Calculated properties

According to scalar-relativistic r2SCAN, an isolated pair of neutral Mo and Ru atoms (lowest electronic state found, classical scattering by the repulsive part of the potential, Ru striking Mo at rest, by laboratory energy) (remark: not checked against measurements) has a nuclear stopping cross section (at 205 eV) of 450 eV Å², a nuclear stopping cross section (at 616 eV) of 915 eV Å², a nuclear stopping cross section (at 2053 eV) of 1810 eV Å² and a nuclear stopping cross section (at 6160 eV) of 2900 eV Å².

At the scalar-relativistic r2SCAN level, a single gas-phase pair of neutral Tc and Ag atoms (classical trajectories on the repulsive branch of the lowest potential curve found, Ag impinging on stationary Tc, laboratory impact energy) (remark: not checked against measurements) shows a nuclear stopping cross section (at 210 eV) of 508 eV Å², a nuclear stopping cross section (at 631 eV) of 980 eV Å², a nuclear stopping cross section (at 2102 eV) of 1900 eV Å² and a nuclear stopping cross section (at 6305 eV) of 3130 eV Å².

According to scalar-relativistic r2SCAN, a single gas-phase pair of neutral Ga and Mo atoms (classical trajectories on the repulsive branch of the lowest potential curve found, Mo impinging on stationary Ga, laboratory impact energy) (remark: not checked against measurements) has a nuclear stopping cross section (at 238 eV) of 494 eV Å², a nuclear stopping cross section (at 713 eV) of 916 eV Å², a nuclear stopping cross section (at 2376 eV) of 1660 eV Å² and a nuclear stopping cross section (at 7128 eV) of 2700 eV Å².

According to scalar-relativistic r2SCAN, a single gas-phase pair of neutral Zn and Kr atoms (classical trajectories on the repulsive branch of the lowest potential curve found, Kr impinging on stationary Zn, laboratory impact energy) (remark: not checked against measurements) has a nuclear stopping cross section (at 228 eV) of 446 eV Å², a nuclear stopping cross section (at 685 eV) of 820 eV Å², a nuclear stopping cross section (at 2282 eV) of 1540 eV Å² and a nuclear stopping cross section (at 6845 eV) of 2380 eV Å².

At the scalar-relativistic r2SCAN level, a single gas-phase pair of neutral Be and N atoms (classical trajectories on the repulsive branch of the lowest potential curve found, Be impinging on stationary N, laboratory impact energy) (remark: not checked against measurements) shows a nuclear stopping cross section (at 164 eV) of 77.4 eV Å², a nuclear stopping cross section (at 493 eV) of 98.0 eV Å², a nuclear stopping cross section (at 1643 eV) of 113 eV Å² and a nuclear stopping cross section (at 4930 eV) of 101 eV Å².

According to scalar-relativistic r2SCAN, a single gas-phase pair of neutral Nb and Sb atoms (classical trajectories on the repulsive branch of the lowest potential curve found, Sb impinging on stationary Nb, laboratory impact energy) (remark: not checked against measurements) has a nuclear stopping cross section (at 231 eV) of 621 eV Å², a nuclear stopping cross section (at 693 eV) of 1160 eV Å², a nuclear stopping cross section (at 2311 eV) of 2130 eV Å² and a nuclear stopping cross section (at 6932 eV) of 3460 eV Å².

At the scalar-relativistic r2SCAN level, a single gas-phase pair of neutral Xe and W atoms (classical trajectories on the repulsive branch of the lowest potential curve found, W impinging on stationary Xe, laboratory impact energy) (remark: not checked against measurements) shows a nuclear stopping cross section (at 240 eV) of 699 eV Å², a nuclear stopping cross section (at 720 eV) of 1340 eV Å², a nuclear stopping cross section (at 2400 eV) of 2520 eV Å² and a nuclear stopping cross section (at 7201 eV) of 4240 eV Å².

According to scalar-relativistic r2SCAN, a single gas-phase pair of neutral Cu and Ga atoms (classical trajectories on the repulsive branch of the lowest potential curve found, Cu impinging on stationary Ga, laboratory impact energy) (remark: not checked against measurements) has a nuclear stopping cross section (at 191 eV) of 340 eV Å², a nuclear stopping cross section (at 573 eV) of 649 eV Å², a nuclear stopping cross section (at 1911 eV) of 1160 eV Å² and a nuclear stopping cross section (at 5734 eV) of 1760 eV Å².

According to scalar-relativistic r2SCAN, a single gas-phase pair of neutral Cd and I atoms (classical trajectories on the repulsive branch of the lowest potential curve found, Cd impinging on stationary I, laboratory impact energy) (remark: not checked against measurements) has a nuclear stopping cross section (at 189 eV) of 520 eV Å², a nuclear stopping cross section (at 566 eV) of 1020 eV Å², a nuclear stopping cross section (at 1886 eV) of 1940 eV Å² and a nuclear stopping cross section (at 5657 eV) of 3130 eV Å².

According to scalar-relativistic r2SCAN, an isolated pair of neutral O and Cu atoms (lowest electronic state found, classical scattering by the repulsive part of the potential, Cu striking O at rest, by laboratory energy) (remark: not checked against measurements) has a nuclear stopping cross section (at 497 eV) of 340 eV Å², a nuclear stopping cross section (at 1492 eV) of 586 eV Å², a nuclear stopping cross section (at 4972 eV) of 966 eV Å² and a nuclear stopping cross section (at 14916 eV) of 1300 eV Å².

According to scalar-relativistic r2SCAN, a single gas-phase pair of neutral Rb and Rh atoms (classical trajectories on the repulsive branch of the lowest potential curve found, Rh impinging on stationary Rb, laboratory impact energy) (remark: not checked against measurements) has a nuclear stopping cross section (at 220 eV) of 500 eV Å², a nuclear stopping cross section (at 661 eV) of 984 eV Å², a nuclear stopping cross section (at 2204 eV) of 1860 eV Å² and a nuclear stopping cross section (at 6612 eV) of 2900 eV Å².

At the scalar-relativistic r2SCAN level, a single gas-phase pair of neutral Zn and Rh atoms (classical trajectories on the repulsive branch of the lowest potential curve found, Zn impinging on stationary Rh, laboratory impact energy) (remark: not checked against measurements) shows a nuclear stopping cross section (at 164 eV) of 322 eV Å², a nuclear stopping cross section (at 491 eV) of 609 eV Å², a nuclear stopping cross section (at 1635 eV) of 1110 eV Å² and a nuclear stopping cross section (at 4906 eV) of 1830 eV Å².

According to scalar-relativistic r2SCAN, an isolated pair of neutral B and Ne atoms (lowest electronic state found, classical scattering by the repulsive part of the potential, Ne striking B at rest, by laboratory energy) (remark: not checked against measurements) has a nuclear stopping cross section (at 287 eV) of 166 eV Å², a nuclear stopping cross section (at 860 eV) of 262 eV Å², a nuclear stopping cross section (at 2867 eV) of 320 eV Å² and a nuclear stopping cross section (at 8600 eV) of 310 eV Å².

According to scalar-relativistic r2SCAN, a single gas-phase pair of neutral Cl and Bi atoms (classical trajectories on the repulsive branch of the lowest potential curve found, Bi impinging on stationary Cl, laboratory impact energy) (remark: not checked against measurements) has a nuclear stopping cross section (at 690 eV) of 827 eV Å², a nuclear stopping cross section (at 2069 eV) of 1500 eV Å², a nuclear stopping cross section (at 6895 eV) of 2650 eV Å² and a nuclear stopping cross section (at 20685 eV) of 4040 eV Å².

At the scalar-relativistic r2SCAN level, an isolated pair of neutral C and In atoms (lowest electronic state found, classical scattering by the repulsive part of the potential, C striking In at rest, by laboratory energy) (remark: not checked against measurements) shows a nuclear stopping cross section (at 110 eV) of 50.7 eV Å², a nuclear stopping cross section (at 331 eV) of 87.3 eV Å², a nuclear stopping cross section (at 1105 eV) of 142 eV Å² and a nuclear stopping cross section (at 3314 eV) of 185 eV Å².

At the scalar-relativistic r2SCAN level, an isolated pair of neutral Al and Ru atoms (lowest electronic state found, classical scattering by the repulsive part of the potential, Al striking Ru at rest, by laboratory energy) (remark: not checked against measurements) shows a nuclear stopping cross section (at 127 eV) of 151 eV Å², a nuclear stopping cross section (at 380 eV) of 275 eV Å², a nuclear stopping cross section (at 1267 eV) of 452 eV Å² and a nuclear stopping cross section (at 3801 eV) of 650 eV Å².

At the scalar-relativistic r2SCAN level, a single gas-phase pair of neutral Fe and Hf atoms (classical trajectories on the repulsive branch of the lowest potential curve found, Fe impinging on stationary Hf, laboratory impact energy) (remark: not checked against measurements) shows a nuclear stopping cross section (at 131 eV) of 180 eV Å², a nuclear stopping cross section (at 394 eV) of 362 eV Å², a nuclear stopping cross section (at 1313 eV) of 717 eV Å² and a nuclear stopping cross section (at 3939 eV) of 1200 eV Å².

According to scalar-relativistic r2SCAN, a single gas-phase pair of neutral Ne and Mg atoms (classical trajectories on the repulsive branch of the lowest potential curve found, Ne impinging on stationary Mg, laboratory impact energy) (remark: not checked against measurements) has a nuclear stopping cross section (at 183 eV) of 206 eV Å², a nuclear stopping cross section (at 549 eV) of 314 eV Å², a nuclear stopping cross section (at 1830 eV) of 422 eV Å² and a nuclear stopping cross section (at 5491 eV) of 503 eV Å².

At the scalar-relativistic r2SCAN level, a single gas-phase pair of neutral O and Os atoms (classical trajectories on the repulsive branch of the lowest potential curve found, Os impinging on stationary O, laboratory impact energy) (remark: not checked against measurements) shows a nuclear stopping cross section (at 1289 eV) of 498 eV Å², a nuclear stopping cross section (at 3867 eV) of 959 eV Å², a nuclear stopping cross section (at 12890 eV) of 1720 eV Å² and a nuclear stopping cross section (at 38670 eV) of 2520 eV Å².

At the scalar-relativistic r2SCAN level, a single gas-phase pair of neutral F and Y atoms (classical trajectories on the repulsive branch of the lowest potential curve found, Y impinging on stationary F, laboratory impact energy) (remark: not checked against measurements) shows a nuclear stopping cross section (at 568 eV) of 451 eV Å², a nuclear stopping cross section (at 1704 eV) of 825 eV Å², a nuclear stopping cross section (at 5680 eV) of 1370 eV Å² and a nuclear stopping cross section (at 17039 eV) of 1850 eV Å².

According to scalar-relativistic r2SCAN, a single gas-phase pair of neutral Si and Pd atoms (classical trajectories on the repulsive branch of the lowest potential curve found, Pd impinging on stationary Si, laboratory impact energy) (remark: not checked against measurements) has a nuclear stopping cross section (at 479 eV) of 568 eV Å², a nuclear stopping cross section (at 1437 eV) of 1080 eV Å², a nuclear stopping cross section (at 4789 eV) of 1820 eV Å² and a nuclear stopping cross section (at 14368 eV) of 2620 eV Å².

According to scalar-relativistic r2SCAN, a single gas-phase pair of neutral W and Au atoms (classical trajectories on the repulsive branch of the lowest potential curve found, Au impinging on stationary W, laboratory impact energy) (remark: not checked against measurements) has a nuclear stopping cross section (at 207 eV) of 567 eV Å², a nuclear stopping cross section (at 621 eV) of 1140 eV Å², a nuclear stopping cross section (at 2071 eV) of 2300 eV Å² and a nuclear stopping cross section (at 6214 eV) of 4060 eV Å².

According to scalar-relativistic r2SCAN, a single gas-phase pair of neutral F and Zr atoms (classical trajectories on the repulsive branch of the lowest potential curve found, F impinging on stationary Zr, laboratory impact energy) (remark: not checked against measurements) has a nuclear stopping cross section (at 121 eV) of 93.1 eV Å², a nuclear stopping cross section (at 362 eV) of 172 eV Å², a nuclear stopping cross section (at 1208 eV) of 290 eV Å² and a nuclear stopping cross section (at 3625 eV) of 392 eV Å².

According to scalar-relativistic r2SCAN, a single gas-phase pair of neutral O and Ba atoms (classical trajectories on the repulsive branch of the lowest potential curve found, Ba impinging on stationary O, laboratory impact energy) (remark: not checked against measurements) has a nuclear stopping cross section (at 958 eV) of 553 eV Å², a nuclear stopping cross section (at 2875 eV) of 1030 eV Å², a nuclear stopping cross section (at 9583 eV) of 1680 eV Å² and a nuclear stopping cross section (at 28750 eV) of 2310 eV Å².